{"compound": "Ba2Au2In", "space_group": "C2/c, monoclinic", "method": "DFT (r2SCAN)", "plasma frequency ωp [eV]": 2.72, "vF,rms [×10⁵ m/s]": 3.76, "product of electrical resistivity ρ and carrier mean free path λ [×10⁻¹⁶ Ω m²]": 26.8, "smallest intraband plasma frequency [eV]": 2.45, "plasma frequency along the direction where it is highest [eV]": 3.01, "figure of merit ρλ along the optimal transport axis [×10⁻¹⁶ Ω m²]": 22.6}
{"compound": "Ca2BiSbO6", "space_group": "R3, rhombohedral", "method": "hybrid DFT (HSE06)", "calculated direct band gap [eV]": 3.94, "calculated band gap including spin-orbit coupling [eV]": 3.31, "calculated smallest direct gap including spin–orbit coupling (SOC) [eV]": 3.67}
{"compound": "MgCu4P2", "space_group": "P42/mnm, tetragonal", "method": "DFT (r2SCAN)", "elastic stiffness C11 [GPa]": 192, "elastic stiffness C12 [GPa]": 70.9, "elastic stiffness C13 [GPa]": 89.2, "elastic stiffness C33 [GPa]": 167, "elastic stiffness C44 [GPa]": 50.5, "elastic stiffness C66 [GPa]": 35.7}
{"compound": "CaSc5Pt6", "space_group": "Cmmm, orthorhombic", "method": "DFT (r2SCAN)", "wavelength at the reflectance minimum [nm]": 400, "dip reflectivity R_dip [%]": 19}
{"compound": "Ag3Au2Zn", "space_group": "Cmmm, orthorhombic", "method": "DFT (r2SCAN)", "plasma frequency ωp [eV]": 8.11, "vF,rms [×10⁵ m/s]": 12.7, "product of electrical resistivity ρ and carrier mean free path λ [×10⁻¹⁶ Ω m²]": 9.85, "smallest intraband plasma frequency [eV]": 7.90, "plasma frequency along the direction where it is highest [eV]": 8.21, "figure of merit ρλ along the optimal transport axis [×10⁻¹⁶ Ω m²]": 9.71}
{"compound": "NaInI2", "space_group": "R3m, rhombohedral", "method": "r²SCAN+rVV10", "Bader volume averaged over Na sites [Å³]": 10.2, "Bader volume averaged over In sites [Å³]": 33.2, "Bader volume averaged over I sites [Å³]": 51.8}
{"compound": "AuGaSn2", "space_group": "R3m, rhombohedral", "method": "DFT (r2SCAN)", "volume per atom [Å³ per atom]": 23.9}
{"compound": "ScCr2B2", "space_group": "I4/mmm, tetragonal", "method": "DFT (r2SCAN)", "volume per atom [Å³ per atom]": 10.6}
{"compound": "skutterudite CoAs3", "space_group": "Im-3", "method": "DFT (r2SCAN)", "average Bader charge of Co [e]": 0.13, "average Bader charge of As [e]": -0.04}
{"compound": "Sr3CeTh2N6", "space_group": "C2/m, monoclinic", "method": "DFT (r2SCAN)", "E_form [eV per atom]": -1.49}
{"compound": "Cr3As", "space_group": "Pm-3n, cubic", "method": "DFT (r2SCAN)", "E_form [eV per atom]": 0.07}
{"compound": "K3ThF8", "space_group": "Pm-3m, cubic", "method": "DFT (r2SCAN)", "magnetization [T]": 0.054, "spin polarisation at the Fermi level [%]": -100}